Task: estimate the r2SCAN+rVV10 result for the (121) surface of AgAlSnTe$_{4}$ in I$\bar{4}$.
Answer: surface energy σ 0.5 J/m2

Task: estimate the r2SCAN+rVV10 result for the (100) surface of BaCu$_{2}$Al$_{3}$ in Cmcm.
Answer: surface energy σ 1.2 J/m2

Task: estimate the r2SCAN+rVV10 result for the (101) surface of C6N4 in P21/c.
Answer: surface energy σ 0.1 J/m2

Task: estimate the r²SCAN result for the (0001) surface of Fe$_{3}$AlC in R$\bar{3}$m.
Answer: surface energy σ 2.4 J/m2

Task: estimate the GGA-PBEsol result for the (21-31) surface of ZrTi3 in P63/mmc.
Answer: surface energy σ 2.1 J/m2

Q: What does r2SCAN+rVV10 give for the (001) surface of RbHgSbSe$_{3}$ in P2$_{1}$/c?
A: The surface energy σ is 0.4 J/m2.

Task: estimate the r²SCAN result for the (210) surface of HfNb$_{2}$Re in Fm$\bar{3}$m.
Answer: surface energy σ 2.5 J/m2

Task: estimate the r²SCAN result for the (100) surface of Mn$_{5}$Sn$_{7}$ in I4mm.
Answer: surface energy σ 0.7 J/m2

Task: estimate the r²SCAN result for the (111) surface of SbB$_{3}$O$_{6}$ in C2.
Answer: surface energy σ 0.6 J/m2

Q: What does r2SCAN+rVV10 give for the (010) surface of LiGeSbTe$_{3}$ in P1?
A: The surface energy σ is 0.4 J/m2.

Task: estimate the r2SCAN+rVV10 result for the (100) surface of K2Sn2O3 in I213.
Answer: surface energy σ 0.7 J/m2

Q: What does r2SCAN+rVV10 give for the (101) surface of CuCd8Sb15 in P1 (remark: perhaps lowered by a distortion)?
A: The surface energy σ is 0.5 J/m2.